DFT results

When GeInLi (F-43m) (temperature: 300) is calculated with Boltzmann equation in PET-MAD, on a structure that the potential relaxed and DFT didn't, the MLIP-BTE fraction of phonon thermal conductivity arising from intermode tunneling at 300 K is 0.70 %, the four-phonon scattering rate normalized to the total rate for heat-carrying phonons at 300 K (BTE with MLP force constants) is 9.4 %, the mean free path above which phonons carry half of the heat at 300 K (Boltzmann transport, machine-learned potential) is 78.3 nm, the lattice thermal conductivity κa at 300 K (Boltzmann transport, ML potential) is 8.50 W/m-K, the bb component of the lattice thermal conductivity tensor at 300 K (BTE with MLIP force constants) is 8.50 W/m-K and the c-axis lattice thermal conductivity at 300 K from the Boltzmann transport equation with a machine-learned potential is 8.50 W/m-K.

When Cd2HgS4Zn (P-42m) (temperature: 300) is calculated with Boltzmann equation in PET-MAD, on a structure that the potential relaxed and DFT didn't, the MLIP-BTE fraction of phonon thermal conductivity arising from intermode tunneling at 300 K is 6.97 %, the four-phonon scattering rate normalized to the total rate for heat-carrying phonons at 300 K (BTE with MLP force constants) is 30.6 %, the mean free path above which phonons carry half of the heat at 300 K (Boltzmann transport, machine-learned potential) is 10.1 nm, the lattice thermal conductivity κa at 300 K (Boltzmann transport, ML potential) is 1.71 W/m-K, the bb component of the lattice thermal conductivity tensor at 300 K (BTE with MLIP force constants) is 1.71 W/m-K and the c-axis lattice thermal conductivity at 300 K from the Boltzmann transport equation with a machine-learned potential is 1.81 W/m-K.

When As4Mg3Zn3 (I2_13) (temperature: 300) is calculated with Boltzmann equation in PET-MAD, on a structure that the potential relaxed and DFT didn't, the MLIP-BTE fraction of phonon thermal conductivity arising from intermode tunneling at 300 K is 18.47 %, the four-phonon scattering rate normalized to the total rate for heat-carrying phonons at 300 K (BTE with MLP force constants) is 5.3 %, the mean free path above which phonons carry half of the heat at 300 K (Boltzmann transport, machine-learned potential) is 50.9 nm, the lattice thermal conductivity κa at 300 K (Boltzmann transport, ML potential) is 2.00 W/m-K, the bb component of the lattice thermal conductivity tensor at 300 K (BTE with MLIP force constants) is 2.00 W/m-K and the c-axis lattice thermal conductivity at 300 K from the Boltzmann transport equation with a machine-learned potential is 2.00 W/m-K.

We ran Boltzmann equation in PET-MAD, on a structure that the potential relaxed and DFT didn't on YAuO2 (P63/mmc) (temperature: 300) and found that its MLIP-BTE fraction of phonon thermal conductivity arising from intermode tunneling at 300 K is 0.96 %, its four-phonon scattering rate normalized to the total rate for heat-carrying phonons at 300 K (BTE with MLP force constants) is 7.3 %, its mean free path above which phonons carry half of the heat at 300 K (Boltzmann transport, machine-learned potential) is 70.1 nm, its lattice thermal conductivity κa at 300 K (Boltzmann transport, ML potential) is 12.63 W/m-K, its bb component of the lattice thermal conductivity tensor at 300 K (BTE with MLIP force constants) is 12.63 W/m-K and its c-axis lattice thermal conductivity at 300 K from the Boltzmann transport equation with a machine-learned potential is 18.50 W/m-K.

We ran Boltzmann equation in PET-MAD, on a structure that the potential relaxed and DFT didn't on HfTiCoIrSb2 (R3m) (temperature: 300) and found that its MLIP-BTE fraction of phonon thermal conductivity arising from intermode tunneling at 300 K is 1.12 %, its four-phonon scattering rate normalized to the total rate for heat-carrying phonons at 300 K (BTE with MLP force constants) is 3.4 %, its mean free path above which phonons carry half of the heat at 300 K (Boltzmann transport, machine-learned potential) is 52.5 nm, its lattice thermal conductivity κa at 300 K (Boltzmann transport, ML potential) is 9.70 W/m-K, its bb component of the lattice thermal conductivity tensor at 300 K (BTE with MLIP force constants) is 9.70 W/m-K and its c-axis lattice thermal conductivity at 300 K from the Boltzmann transport equation with a machine-learned potential is 5.79 W/m-K.

When BaCu2O4 (Fmmm) (temperature: 300) is calculated with Boltzmann equation in PET-MAD, on a structure that the potential relaxed and DFT didn't, the MLIP-BTE fraction of phonon thermal conductivity arising from intermode tunneling at 300 K is 3.00 %, the four-phonon scattering rate normalized to the total rate for heat-carrying phonons at 300 K (BTE with MLP force constants) is 11.0 %, the mean free path above which phonons carry half of the heat at 300 K (Boltzmann transport, machine-learned potential) is 14.0 nm, the lattice thermal conductivity κa at 300 K (Boltzmann transport, ML potential) is 3.80 W/m-K, the bb component of the lattice thermal conductivity tensor at 300 K (BTE with MLIP force constants) is 4.77 W/m-K and the c-axis lattice thermal conductivity at 300 K from the Boltzmann transport equation with a machine-learned potential is 26.13 W/m-K.

When Cd3HgSe4 (P-43m) (temperature: 300) is calculated with Boltzmann equation in PET-MAD, on a structure that the potential relaxed and DFT didn't, the MLIP-BTE fraction of phonon thermal conductivity arising from intermode tunneling at 300 K is 9.15 %, the four-phonon scattering rate normalized to the total rate for heat-carrying phonons at 300 K (BTE with MLP force constants) is 43.0 %, the mean free path above which phonons carry half of the heat at 300 K (Boltzmann transport, machine-learned potential) is 8.9 nm, the lattice thermal conductivity κa at 300 K (Boltzmann transport, ML potential) is 1.06 W/m-K, the bb component of the lattice thermal conductivity tensor at 300 K (BTE with MLIP force constants) is 1.06 W/m-K and the c-axis lattice thermal conductivity at 300 K from the Boltzmann transport equation with a machine-learned potential is 1.06 W/m-K.

When O6Rh2W (P4_2/mnm) (temperature: 300) is calculated with Boltzmann equation in PET-MAD, on a structure that the potential relaxed and DFT didn't, the MLIP-BTE fraction of phonon thermal conductivity arising from intermode tunneling at 300 K is 1.64 %, the four-phonon scattering rate normalized to the total rate for heat-carrying phonons at 300 K (BTE with MLP force constants) is 3.5 %, the mean free path above which phonons carry half of the heat at 300 K (Boltzmann transport, machine-learned potential) is 87.9 nm, the lattice thermal conductivity κa at 300 K (Boltzmann transport, ML potential) is 23.58 W/m-K, the bb component of the lattice thermal conductivity tensor at 300 K (BTE with MLIP force constants) is 23.58 W/m-K and the c-axis lattice thermal conductivity at 300 K from the Boltzmann transport equation with a machine-learned potential is 18.27 W/m-K.

We ran Boltzmann equation in PET-MAD, on a structure that the potential relaxed and DFT didn't on Cs2Ge2Te5 (P2_13) (temperature: 300) and found that its MLIP-BTE fraction of phonon thermal conductivity arising from intermode tunneling at 300 K is 69.57 %, its four-phonon scattering rate normalized to the total rate for heat-carrying phonons at 300 K (BTE with MLP force constants) is 11.1 %, its mean free path above which phonons carry half of the heat at 300 K (Boltzmann transport, machine-learned potential) is 10.2 nm, its lattice thermal conductivity κa at 300 K (Boltzmann transport, ML potential) is 0.16 W/m-K, its bb component of the lattice thermal conductivity tensor at 300 K (BTE with MLIP force constants) is 0.16 W/m-K and its c-axis lattice thermal conductivity at 300 K from the Boltzmann transport equation with a machine-learned potential is 0.16 W/m-K.

We ran Boltzmann equation in PET-MAD, on a structure that the potential relaxed and DFT didn't on CuO5Pd4 (Ama2) (temperature: 300) and found that its MLIP-BTE fraction of phonon thermal conductivity arising from intermode tunneling at 300 K is 2.05 %, its four-phonon scattering rate normalized to the total rate for heat-carrying phonons at 300 K (BTE with MLP force constants) is 7.9 %, its mean free path above which phonons carry half of the heat at 300 K (Boltzmann transport, machine-learned potential) is 99.8 nm, its lattice thermal conductivity κa at 300 K (Boltzmann transport, ML potential) is 36.54 W/m-K, its bb component of the lattice thermal conductivity tensor at 300 K (BTE with MLIP force constants) is 30.09 W/m-K and its c-axis lattice thermal conductivity at 300 K from the Boltzmann transport equation with a machine-learned potential is 33.76 W/m-K.

We ran Boltzmann equation in PET-MAD, on a structure that the potential relaxed and DFT didn't on zinc monoselenide (F-43m) (temperature: 300) and found that its MLIP-BTE fraction of phonon thermal conductivity arising from intermode tunneling at 300 K is 0.96 %, its four-phonon scattering rate normalized to the total rate for heat-carrying phonons at 300 K (BTE with MLP force constants) is 15.8 %, its mean free path above which phonons carry half of the heat at 300 K (Boltzmann transport, machine-learned potential) is 140.1 nm, its lattice thermal conductivity κa at 300 K (Boltzmann transport, ML potential) is 21.61 W/m-K, its bb component of the lattice thermal conductivity tensor at 300 K (BTE with MLIP force constants) is 21.61 W/m-K and its c-axis lattice thermal conductivity at 300 K from the Boltzmann transport equation with a machine-learned potential is 21.61 W/m-K. In the lab, ZnSe (F-43m) shows a thermal conductivity of 19 W/(m K) (sphalerite) and a thermal conductivity of 0.2 W/(cm K) (300 K, n-type, approximate).

When NaVO2 (R-3m) (temperature: 300) is calculated with Boltzmann equation in PET-OMat, on a structure that the potential relaxed and DFT didn't, the MLIP-BTE fraction of phonon thermal conductivity arising from intermode tunneling at 300 K is 3.18 %, the four-phonon scattering rate normalized to the total rate for heat-carrying phonons at 300 K (BTE with MLP force constants) is 10.1 %, the mean free path above which phonons carry half of the heat at 300 K (Boltzmann transport, machine-learned potential) is 9.4 nm, the lattice thermal conductivity κa at 300 K (Boltzmann transport, ML potential) is 11.79 W/m-K, the bb component of the lattice thermal conductivity tensor at 300 K (BTE with MLIP force constants) is 11.79 W/m-K and the c-axis lattice thermal conductivity at 300 K from the Boltzmann transport equation with a machine-learned potential is 5.89 W/m-K.

When Li2CuVS4 (P-42m) (temperature: 300) is calculated with Boltzmann equation in PET-MAD, on a structure that the potential relaxed and DFT didn't, the MLIP-BTE fraction of phonon thermal conductivity arising from intermode tunneling at 300 K is 1.71 %, the four-phonon scattering rate normalized to the total rate for heat-carrying phonons at 300 K (BTE with MLP force constants) is 20.2 %, the mean free path above which phonons carry half of the heat at 300 K (Boltzmann transport, machine-learned potential) is 32.5 nm, the lattice thermal conductivity κa at 300 K (Boltzmann transport, ML potential) is 3.09 W/m-K, the bb component of the lattice thermal conductivity tensor at 300 K (BTE with MLIP force constants) is 3.09 W/m-K and the c-axis lattice thermal conductivity at 300 K from the Boltzmann transport equation with a machine-learned potential is 10.16 W/m-K.

When zinc tin nitride (P-4m2) (temperature: 300, grain: 20) is calculated with Boltzmann equation in PET-MAD, on a structure that the potential relaxed and DFT didn't, the MLIP-BTE fraction of phonon thermal conductivity arising from intermode tunneling at 300 K is 0.13 %, the four-phonon scattering rate normalized to the total rate for heat-carrying phonons at 300 K (BTE with MLP force constants) is 5.2 %, the mean free path above which phonons carry half of the heat at 300 K (Boltzmann transport, machine-learned potential) is 163.1 nm, the lattice thermal conductivity κa at 300 K (Boltzmann transport, ML potential) is 66.19 W/m-K, the bb component of the lattice thermal conductivity tensor at 300 K (BTE with MLIP force constants) is 66.19 W/m-K and the c-axis lattice thermal conductivity at 300 K from the Boltzmann transport equation with a machine-learned potential is 54.44 W/m-K.

When Fe3PdSb12Sr (R-3) (temperature: 300) is calculated with Boltzmann equation in PET-MAD, on a structure that the potential relaxed and DFT didn't, the MLIP-BTE fraction of phonon thermal conductivity arising from intermode tunneling at 300 K is 2.83 %, the four-phonon scattering rate normalized to the total rate for heat-carrying phonons at 300 K (BTE with MLP force constants) is 7.0 %, the mean free path above which phonons carry half of the heat at 300 K (Boltzmann transport, machine-learned potential) is 97.9 nm, the lattice thermal conductivity κa at 300 K (Boltzmann transport, ML potential) is 6.78 W/m-K, the bb component of the lattice thermal conductivity tensor at 300 K (BTE with MLIP force constants) is 6.78 W/m-K and the c-axis lattice thermal conductivity at 300 K from the Boltzmann transport equation with a machine-learned potential is 7.84 W/m-K.

We ran Boltzmann equation in PET-MAD, on a structure that the potential relaxed and DFT didn't on Ge2N2O (Cmc2_1) (temperature: 300) and found that its MLIP-BTE fraction of phonon thermal conductivity arising from intermode tunneling at 300 K is 0.00 %, its four-phonon scattering rate normalized to the total rate for heat-carrying phonons at 300 K (BTE with MLP force constants) is 7.0 %, its mean free path above which phonons carry half of the heat at 300 K (Boltzmann transport, machine-learned potential) is 189.1 nm, its lattice thermal conductivity κa at 300 K (Boltzmann transport, ML potential) is 32.13 W/m-K, its bb component of the lattice thermal conductivity tensor at 300 K (BTE with MLIP force constants) is 43.66 W/m-K and its c-axis lattice thermal conductivity at 300 K from the Boltzmann transport equation with a machine-learned potential is 44.23 W/m-K.

When Mg2BN2Cl (R-3m) (temperature: 300) is calculated with Boltzmann equation in PET-MAD, on a structure that the potential relaxed and DFT didn't, the MLIP-BTE fraction of phonon thermal conductivity arising from intermode tunneling at 300 K is 2.08 %, the four-phonon scattering rate normalized to the total rate for heat-carrying phonons at 300 K (BTE with MLP force constants) is 20.1 %, the mean free path above which phonons carry half of the heat at 300 K (Boltzmann transport, machine-learned potential) is 11.6 nm, the lattice thermal conductivity κa at 300 K (Boltzmann transport, ML potential) is 12.73 W/m-K, the bb component of the lattice thermal conductivity tensor at 300 K (BTE with MLIP force constants) is 12.73 W/m-K and the c-axis lattice thermal conductivity at 300 K from the Boltzmann transport equation with a machine-learned potential is 7.17 W/m-K.

When O6Pt2Ti (Pbcn) (temperature: 300, grain: 50) is calculated with Boltzmann equation in PET-MAD, on a structure that the potential relaxed and DFT didn't, the MLIP-BTE fraction of phonon thermal conductivity arising from intermode tunneling at 300 K is 1.34 %, the four-phonon scattering rate normalized to the total rate for heat-carrying phonons at 300 K (BTE with MLP force constants) is 2.8 %, the mean free path above which phonons carry half of the heat at 300 K (Boltzmann transport, machine-learned potential) is 137.1 nm, the lattice thermal conductivity κa at 300 K (Boltzmann transport, ML potential) is 28.04 W/m-K, the bb component of the lattice thermal conductivity tensor at 300 K (BTE with MLIP force constants) is 22.31 W/m-K and the c-axis lattice thermal conductivity at 300 K from the Boltzmann transport equation with a machine-learned potential is 31.86 W/m-K.

We ran Boltzmann equation in PET-MAD, on a structure that the potential relaxed and DFT didn't on AgO6TeV (Pna2_1) (temperature: 300) and found that its MLIP-BTE fraction of phonon thermal conductivity arising from intermode tunneling at 300 K is 31.67 %, its four-phonon scattering rate normalized to the total rate for heat-carrying phonons at 300 K (BTE with MLP force constants) is 10.0 %, its mean free path above which phonons carry half of the heat at 300 K (Boltzmann transport, machine-learned potential) is 4.1 nm, its lattice thermal conductivity κa at 300 K (Boltzmann transport, ML potential) is 2.04 W/m-K, its bb component of the lattice thermal conductivity tensor at 300 K (BTE with MLIP force constants) is 1.92 W/m-K and its c-axis lattice thermal conductivity at 300 K from the Boltzmann transport equation with a machine-learned potential is 3.23 W/m-K.

We ran Boltzmann equation in PET-MAD, on a structure that the potential relaxed and DFT didn't on GeIn2N4Zn (Pmn2_1) (temperature: 300, grain: 20) and found that its MLIP-BTE fraction of phonon thermal conductivity arising from intermode tunneling at 300 K is 0.37 %, its four-phonon scattering rate normalized to the total rate for heat-carrying phonons at 300 K (BTE with MLP force constants) is 3.9 %, its mean free path above which phonons carry half of the heat at 300 K (Boltzmann transport, machine-learned potential) is 263.6 nm, its lattice thermal conductivity κa at 300 K (Boltzmann transport, ML potential) is 32.61 W/m-K, its bb component of the lattice thermal conductivity tensor at 300 K (BTE with MLIP force constants) is 34.91 W/m-K and its c-axis lattice thermal conductivity at 300 K from the Boltzmann transport equation with a machine-learned potential is 36.22 W/m-K.

When STe5 (C2) (temperature: 300) is calculated with Boltzmann equation in PET-MAD, on a structure that the potential relaxed and DFT didn't, the MLIP-BTE fraction of phonon thermal conductivity arising from intermode tunneling at 300 K is 7.17 %, the four-phonon scattering rate normalized to the total rate for heat-carrying phonons at 300 K (BTE with MLP force constants) is 9.6 %, the mean free path above which phonons carry half of the heat at 300 K (Boltzmann transport, machine-learned potential) is 11.8 nm, the lattice thermal conductivity κa at 300 K (Boltzmann transport, ML potential) is 0.89 W/m-K, the bb component of the lattice thermal conductivity tensor at 300 K (BTE with MLIP force constants) is 0.53 W/m-K and the c-axis lattice thermal conductivity at 300 K from the Boltzmann transport equation with a machine-learned potential is 1.27 W/m-K.

We ran Boltzmann equation in PET-MAD, on a structure that the potential relaxed and DFT didn't on Zn4SeS3 (P-43m) (temperature: 300) and found that its MLIP-BTE fraction of phonon thermal conductivity arising from intermode tunneling at 300 K is 1.37 %, its four-phonon scattering rate normalized to the total rate for heat-carrying phonons at 300 K (BTE with MLP force constants) is 13.4 %, its mean free path above which phonons carry half of the heat at 300 K (Boltzmann transport, machine-learned potential) is 297.2 nm, its lattice thermal conductivity κa at 300 K (Boltzmann transport, ML potential) is 21.84 W/m-K, its bb component of the lattice thermal conductivity tensor at 300 K (BTE with MLIP force constants) is 21.84 W/m-K and its c-axis lattice thermal conductivity at 300 K from the Boltzmann transport equation with a machine-learned potential is 21.84 W/m-K.

When AlSiSb (Imm2) (temperature: 300) is calculated with Boltzmann equation in PET-MAD, on a structure that the potential relaxed and DFT didn't, the MLIP-BTE fraction of phonon thermal conductivity arising from intermode tunneling at 300 K is 0.08 %, the four-phonon scattering rate normalized to the total rate for heat-carrying phonons at 300 K (BTE with MLP force constants) is 13.0 %, the mean free path above which phonons carry half of the heat at 300 K (Boltzmann transport, machine-learned potential) is 630.7 nm, the lattice thermal conductivity κa at 300 K (Boltzmann transport, ML potential) is 49.03 W/m-K, the bb component of the lattice thermal conductivity tensor at 300 K (BTE with MLIP force constants) is 39.16 W/m-K and the c-axis lattice thermal conductivity at 300 K from the Boltzmann transport equation with a machine-learned potential is 41.50 W/m-K.

We ran Boltzmann equation in PET-MAD, on a structure that the potential relaxed and DFT didn't on Ag2AlGaTe4 (I-42m) (temperature: 300) and found that its MLIP-BTE fraction of phonon thermal conductivity arising from intermode tunneling at 300 K is 2.77 %, its four-phonon scattering rate normalized to the total rate for heat-carrying phonons at 300 K (BTE with MLP force constants) is 20.6 %, its mean free path above which phonons carry half of the heat at 300 K (Boltzmann transport, machine-learned potential) is 59.2 nm, its lattice thermal conductivity κa at 300 K (Boltzmann transport, ML potential) is 3.18 W/m-K, its bb component of the lattice thermal conductivity tensor at 300 K (BTE with MLIP force constants) is 3.18 W/m-K and its c-axis lattice thermal conductivity at 300 K from the Boltzmann transport equation with a machine-learned potential is 2.42 W/m-K.

We ran Boltzmann equation in PET-MAD, on a structure that the potential relaxed and DFT didn't on As2GaGeNaSi2 (R3m) (temperature: 300) and found that its MLIP-BTE fraction of phonon thermal conductivity arising from intermode tunneling at 300 K is 1.46 %, its four-phonon scattering rate normalized to the total rate for heat-carrying phonons at 300 K (BTE with MLP force constants) is 12.7 %, its mean free path above which phonons carry half of the heat at 300 K (Boltzmann transport, machine-learned potential) is 31.5 nm, its lattice thermal conductivity κa at 300 K (Boltzmann transport, ML potential) is 10.87 W/m-K, its bb component of the lattice thermal conductivity tensor at 300 K (BTE with MLIP force constants) is 10.87 W/m-K and its c-axis lattice thermal conductivity at 300 K from the Boltzmann transport equation with a machine-learned potential is 1.66 W/m-K.

We ran Boltzmann equation in PET-MAD, on a structure that the potential relaxed and DFT didn't on O2PtZn (P4_2/mmc) (temperature: 300) and found that its MLIP-BTE fraction of phonon thermal conductivity arising from intermode tunneling at 300 K is 0.74 %, its four-phonon scattering rate normalized to the total rate for heat-carrying phonons at 300 K (BTE with MLP force constants) is 8.5 %, its mean free path above which phonons carry half of the heat at 300 K (Boltzmann transport, machine-learned potential) is 62.8 nm, its lattice thermal conductivity κa at 300 K (Boltzmann transport, ML potential) is 37.59 W/m-K, its bb component of the lattice thermal conductivity tensor at 300 K (BTE with MLIP force constants) is 37.59 W/m-K and its c-axis lattice thermal conductivity at 300 K from the Boltzmann transport equation with a machine-learned potential is 15.47 W/m-K.

We ran Boltzmann equation in PET-MAD, on a structure that the potential relaxed and DFT didn't on Cu2GeHgS4 (Pmn2_1) (temperature: 300) and found that its MLIP-BTE fraction of phonon thermal conductivity arising from intermode tunneling at 300 K is 7.81 %, its four-phonon scattering rate normalized to the total rate for heat-carrying phonons at 300 K (BTE with MLP force constants) is 16.2 %, its mean free path above which phonons carry half of the heat at 300 K (Boltzmann transport, machine-learned potential) is 73.0 nm, its lattice thermal conductivity κa at 300 K (Boltzmann transport, ML potential) is 1.67 W/m-K, its bb component of the lattice thermal conductivity tensor at 300 K (BTE with MLIP force constants) is 1.36 W/m-K and its c-axis lattice thermal conductivity at 300 K from the Boltzmann transport equation with a machine-learned potential is 1.47 W/m-K.

When O6Pd3Zn (Cmmm) (temperature: 300) is calculated with Boltzmann equation in PET-MAD, on a structure that the potential relaxed and DFT didn't, the MLIP-BTE fraction of phonon thermal conductivity arising from intermode tunneling at 300 K is 2.70 %, the four-phonon scattering rate normalized to the total rate for heat-carrying phonons at 300 K (BTE with MLP force constants) is 12.5 %, the mean free path above which phonons carry half of the heat at 300 K (Boltzmann transport, machine-learned potential) is 32.5 nm, the lattice thermal conductivity κa at 300 K (Boltzmann transport, ML potential) is 11.04 W/m-K, the bb component of the lattice thermal conductivity tensor at 300 K (BTE with MLIP force constants) is 8.42 W/m-K and the c-axis lattice thermal conductivity at 300 K from the Boltzmann transport equation with a machine-learned potential is 15.72 W/m-K.

When CoGeNaO4 (P2_1/m) (temperature: 300) is calculated with Boltzmann equation in PET-MAD, on a structure that the potential relaxed and DFT didn't, the MLIP-BTE fraction of phonon thermal conductivity arising from intermode tunneling at 300 K is 2.53 %, the four-phonon scattering rate normalized to the total rate for heat-carrying phonons at 300 K (BTE with MLP force constants) is 8.3 %, the mean free path above which phonons carry half of the heat at 300 K (Boltzmann transport, machine-learned potential) is 32.4 nm, the lattice thermal conductivity κa at 300 K (Boltzmann transport, ML potential) is 19.16 W/m-K, the bb component of the lattice thermal conductivity tensor at 300 K (BTE with MLIP force constants) is 20.98 W/m-K and the c-axis lattice thermal conductivity at 300 K from the Boltzmann transport equation with a machine-learned potential is 4.53 W/m-K.

When AgCuIn2Te4 (I-4) (temperature: 300) is calculated with Boltzmann equation in PET-MAD, on a structure that the potential relaxed and DFT didn't, the MLIP-BTE fraction of phonon thermal conductivity arising from intermode tunneling at 300 K is 2.27 %, the four-phonon scattering rate normalized to the total rate for heat-carrying phonons at 300 K (BTE with MLP force constants) is 20.2 %, the mean free path above which phonons carry half of the heat at 300 K (Boltzmann transport, machine-learned potential) is 114.1 nm, the lattice thermal conductivity κa at 300 K (Boltzmann transport, ML potential) is 3.51 W/m-K, the bb component of the lattice thermal conductivity tensor at 300 K (BTE with MLIP force constants) is 3.51 W/m-K and the c-axis lattice thermal conductivity at 300 K from the Boltzmann transport equation with a machine-learned potential is 3.49 W/m-K.

We ran Boltzmann equation in PET-MAD, on a structure that the potential relaxed and DFT didn't on GaNaP2Sn (P6_3mc) (temperature: 300) and found that its MLIP-BTE fraction of phonon thermal conductivity arising from intermode tunneling at 300 K is 1.22 %, its four-phonon scattering rate normalized to the total rate for heat-carrying phonons at 300 K (BTE with MLP force constants) is 11.6 %, its mean free path above which phonons carry half of the heat at 300 K (Boltzmann transport, machine-learned potential) is 32.4 nm, its lattice thermal conductivity κa at 300 K (Boltzmann transport, ML potential) is 8.14 W/m-K, its bb component of the lattice thermal conductivity tensor at 300 K (BTE with MLIP force constants) is 8.14 W/m-K and its c-axis lattice thermal conductivity at 300 K from the Boltzmann transport equation with a machine-learned potential is 1.58 W/m-K.

When LaO6SbTi (P-6c2) (temperature: 300) is calculated with Boltzmann equation in PET-MAD, on a structure that the potential relaxed and DFT didn't, the MLIP-BTE fraction of phonon thermal conductivity arising from intermode tunneling at 300 K is 4.56 %, the four-phonon scattering rate normalized to the total rate for heat-carrying phonons at 300 K (BTE with MLP force constants) is 4.3 %, the mean free path above which phonons carry half of the heat at 300 K (Boltzmann transport, machine-learned potential) is 31.1 nm, the lattice thermal conductivity κa at 300 K (Boltzmann transport, ML potential) is 6.15 W/m-K, the bb component of the lattice thermal conductivity tensor at 300 K (BTE with MLIP force constants) is 6.15 W/m-K and the c-axis lattice thermal conductivity at 300 K from the Boltzmann transport equation with a machine-learned potential is 6.84 W/m-K.